PBE run on rhombohedral GeSi7 (R3m), P_Si defect (site 6 of 7), 1 in every 28 substituted finished: substitution energy = 0.27 eV
PBEsol run on monoclinic Sn5Ge3Si2 (Cm), In_Sn defect (next to 4 Sn), 1 in every 15 substituted finished: substitution energy = 0.17 eV
r2SCAN run on trigonal InGa2As3 (P3m1), C_As defect (site 5 of 6), 1 in every 18 substituted finished: substitution energy = 2.44 eV
PBEsol run on orthorhombic MnNiF4 (Cmmm), Bi_Ni defect, 1 in every 4 substituted finished: substitution energy = 0.08 eV
PBEsol run on trigonal ScAgP2S6 (P-31c), Hf_Sc defect, 1 in every 4 substituted (remark: doubtful: it includes the strain energy of another functional's geometry) finished: substitution energy = 1.65 eV
PBE run on Li2GaPTe (P4/mmm), Ge substituting for P, 1 in 5 (remark: doubtful) finished: substitution energy = 1.06 eV
PET-OMat-S (machine-learned potential) run on orthorhombic ZrTiSi4 (F222), Hf_Zr defect, 1 in every 6 substituted finished: substitution energy = 0.17 eV
PBE run on monoclinic GeSi5 (P2/m), N_Ge defect, 1 in every 4 substituted (remark: doubtful: it includes the strain energy of another functional's geometry) finished: substitution energy = 1.23 eV
PBEsol run on AlSc4N5 (I4/m), O substituting for N (next to 2 Al and 4 Sc), 1 in 15 finished: substitution energy = -3.11 eV
PBE run on tetragonal NbAs (niobium arsenide) (I41md), Mo_Nb defect, 1 in every 18 substituted (remark: doubtful: it includes the strain energy of another functional's geometry) finished: substitution energy = 1.02 eV
MACE-MPA-0 (machine-learned potential) run on monoclinic Ge11Si3 (Cm), Al_Si defect (site 2 of 3), 1 in every 9 substituted finished: substitution energy = 0.15 eV
PBE+D3(BJ) run on monoclinic GeSi2N4 (Pm), C_N defect (site 4 of 8), 1 in every 16 substituted (remark: doubtful: it includes the strain energy of another functional's geometry) finished: substitution energy = 3.42 eV
r²SCAN+rVV10 run on rhombohedral PbF2 (lead(II) fluoride) (R-3m), Se_F defect, -3% biaxial strain in the (111) plane, 1/16 doping (remark: doubtful: it includes the strain energy of another functional's geometry) finished: substitution energy = 6.43 eV
RPBE run on Nb4C2PS (P-6m2), B substituting for C, under +2.4% of biaxial strain in the (0001) plane, 1 in 8 (remark: doubtful: it includes the strain energy of another functional's geometry) finished: substitution energy = -0.32 eV
r2SCAN run on tetragonal ZrO2 (zirconium dioxide) (P42/nmc), Y_Zr defect, 1 in every 8 substituted finished: substitution energy = 2.46 eV
PBEsol run on tetragonal ZnCdO2 (P-4m2), Mg_Cd defect, 1 in every 8 substituted finished: substitution energy = -3.37 eV
PBE run on triclinic MnAlO3 (P-1), N_O defect (site 2 of 3), 1 in every 18 substituted finished: substitution energy = 3.71 eV
LDA run on trigonal In2GaN3 (P3m1), Cd_In defect (site 4 of 4), 1 in every 12 substituted (remark: doubtful: it includes the strain energy of another functional's geometry) finished: substitution energy = 2.24 eV
r²SCAN+D4 run on monoclinic BiSbSeTe2 (Cm), I_Se defect (3-fold site), 1 in every 6 substituted (remark: doubtful: it includes the strain energy of another functional's geometry) finished: substitution energy = 0.02 eV
PBEsol run on AuCu3-type YPt3, Ni_Pt defect, 1 in every 24 substituted finished: substitution energy = 0.90 eV
LDA run on trigonal HgZnS2 (P3m1), Sb_Hg defect (site 2 of 3), 1 in every 9 substituted (remark: doubtful: it includes the strain energy of another functional's geometry) finished: substitution energy = 1.40 eV
PBEsol run on AlAs (aluminum arsenide), Si_Al defect, 1 in every 16 substituted (remark: doubtful: it includes the strain energy of another functional's geometry) finished: substitution energy = 1.88 eV
PBE run on monoclinic MgCd4Se3Te2 (Cm), Ga_Cd defect (site 4 of 4), 1 in every 12 substituted (remark: doubtful: it includes the strain energy of another functional's geometry) finished: substitution energy = 0.78 eV
PET-OMAD-S (machine-learned potential) run on tetragonal CaNi2As2 (I4/mmm), P_As defect, 1 in every 10 substituted finished: substitution energy = -0.66 eV